compound & space group & system & method & remark & E$_{vac}$ − E$_{CBM}$ [eV] \\
\hline
Mg2Pb3S3Se2 & R3m & (11-20) surface, 8.1 Å film & r²SCAN & doubtful: the cells may differ in a second way, such as a distortion that only some of them made, so their differences needn't come from the stated change & 3.1 \\
Mg2Zn3Se2Te3 & R3m & (11-20) surface, 6.4 Å film & EV93 & - & 2.9 \\